DFT results

C1 Se3 Y4 (I4/mmm, #139); DFT (r2SCAN); wavelength (dip in reflectance) 680 nm; reflectance (dip in reflectance) 13 %
Ru1 Tm3 (Pnma, #62); DFT (r2SCAN); mean interband ε2 from 800 to 2500 nm 39
LaB2O4F (Pbca); DFT (r2SCAN); hole mass (along b) 2.7 m_e; hole mass (along c) 3.2 m_e; hole mass (along a) 17 m_e
C5H8CuO5 (P21/c); r2SCAN+rVV10; other spins edge below the valence band top 0.06 eV; other spins edge above the conduction band bottom 2.39 eV
Cu4 Pt3 (Imm2, #44); DFT (r2SCAN); volume 13.3 Å³/atom
C1 Eu2 O5 (Cmcm, #63); DFT (r2SCAN); net moment 1.50 μB/atom
Y2Au3Zn9 (Cmcm); DFT (r2SCAN); mean Bader basin volume (Y) 16.0 Å³; mean Bader basin volume (Au) 23.7 Å³; mean Bader basin volume (Zn) 14.8 Å³
Ga2 Hf1 Sc1 (P4/mmm, #123); DFT (r2SCAN); computed band gap with spin-orbit coupling 0.00 eV